DFT results

crystal	case	theory	remark	result
reaction IrCp(CO)2* → Ir(cyclo[CCHCHCHCH])(CO)2* + H* on Ir(211) precovered with 5.5 H per nm²	1.82 nm² cell	harmonic transition-state theory on RPBE//rev-vdW-DF2	an adsorbate's ring lies on the surface, and has nearly left its metal; may be too fast, as any rise to the separated fragments isn't counted	log₁₀ of the forward rate constant kf (s⁻¹) at 200 °C 8.5; log₁₀ of the forward rate constant kf (s⁻¹) at 300 °C 9.6; log₁₀ of the forward rate constant kf (s⁻¹) at 400 °C 10.3
reaction (CH3)2NNH2* → N(CH3)2* + NH2* on Rh(111) precovered with 1.9 (Cp) per nm²	1.57 nm² cell	harmonic transition-state theory on optB88-vdW//rev-vdW-DF2	the same calculation in rev-vdW-DF2 missed its lab check on clean surfaces' barriers; may be too fast, as any rise to the separated fragments isn't counted	log₁₀ of the forward rate constant kf (s⁻¹) at 200 °C 10.1; log₁₀ of the forward rate constant kf (s⁻¹) at 300 °C 10.5; log₁₀ of the forward rate constant kf (s⁻¹) at 400 °C 10.9
the reaction Ru(CH2CHCHCH2)(PhEt)* → Ru(cyclo[C(CHCH3)CHCHCHCHCH])(CH2CHCHCH2)* + H* on Ru(0001) precovered with 0.6 PhEt per nm²	1.59 nm² cell, PhEt: ethylbenzene	harmonic transition-state theory on optB88-vdW//rev-vdW-DF2	the same calculation in rev-vdW-DF2 missed its lab check on clean surfaces' barriers; a bond is so stretched that an adsorbate may be little more than its pieces; the barrier may be far too high, as the path may not begin at the reactant's lowest pose; may be too fast, as any rise to the separated fragments isn't counted	log₁₀ of the forward rate constant kf (s⁻¹) at 200 °C 5.9; log₁₀ of the forward rate constant kf (s⁻¹) at 300 °C 7.0; log₁₀ of the forward rate constant kf (s⁻¹) at 400 °C 7.8
the reaction (CH3)2NNH2* → CH3N(CH2)NH2* + H* on Mo(110) precovered with 10.7 NH per nm²	1.12 nm² cell	harmonic transition-state theory on rev-vdW-DF2	this method missed its lab check on clean surfaces' barriers; may be too fast, as any rise to the separated fragments isn't counted	log₁₀ of the forward rate constant kf (s⁻¹) at 200 °C 1.6; log₁₀ of the forward rate constant kf (s⁻¹) at 300 °C 3.2; log₁₀ of the forward rate constant kf (s⁻¹) at 400 °C 4.3; log10 of the reactive sticking probability at 300 °C, assuming no blocking by the layer -7.7